DFT results

Formula, Space group, Method, Result
Bi2MnBr8, C2/m, r²SCAN+U+rVV10, N_v at 300 K 1.1e+20 cm⁻³; ΔE to next VB (same spin) 0.17 eV; separation of the valence-band edges of the two spin channels 0.49 eV
CaSn2F11, Ibam, r²SCAN, N_v at 300 K 2.5e+20 cm⁻³; ΔE to next VB (same spin) 0.03 eV; separation of the valence-band edges of the two spin channels 0.00 eV
WInMg₂O₆, P1, r²SCAN+U, N_v at 300 K 1e+21 cm⁻³; ΔE to next VB (same spin) 2.19 eV; separation of the valence-band edges of the two spin channels 2.18 eV
PuLiSe₂, R3̄m, r²SCAN, N_v at 300 K 9.8e+18 cm⁻³; ΔE to next VB (same spin) 0.64 eV; separation of the valence-band edges of the two spin channels 1.56 eV
CrScF₅, P2₁/c, r²SCAN+U, N_v at 300 K 8.5e+20 cm⁻³; ΔE to next VB (same spin) 0.00 eV
SnAmRa₂O₆, Fm3̄m, r²SCAN, N_v at 300 K 4.9e+19 cm⁻³; ΔE to next VB (same spin) 0.36 eV; separation of the valence-band edges of the two spin channels 1.29 eV
GdRaF₅, C2/c, r²SCAN, N_v at 300 K 7.3e+20 cm⁻³; ΔE to next VB (same spin) 0.00 eV; separation of the valence-band edges of the two spin channels 0.30 eV
CuCaGe₂O₆, C2/c, r²SCAN, N_v at 300 K 2.1e+20 cm⁻³; ΔE to next VB (same spin) 0.03 eV; separation of the valence-band edges of the two spin channels 0.48 eV
Cr₂K₂AsSe₆, C2/m, r²SCAN+rVV10, N_v at 300 K 9.4e+19 cm⁻³; ΔE to next VB (same spin) 0.40 eV; separation of the valence-band edges of the two spin channels 0.25 eV
KYbN₄H₈, C2/c, r²SCAN, N_v at 300 K 6e+20 cm⁻³; ΔE to next VB (same spin) 0.00 eV; separation of the valence-band edges of the two spin channels 0.16 eV
Li5NiSi2O8, C2, r²SCAN+U, N_v at 300 K 7.2e+20 cm⁻³; ΔE to next VB (same spin) 0.03 eV; separation of the valence-band edges of the two spin channels 0.04 eV
InK₆F₁₂, R3̄, r²SCAN, N_v at 300 K 2.7e+21 cm⁻³; ΔE to next VB (same spin) 0.00 eV; separation of the valence-band edges of the two spin channels 0.00 eV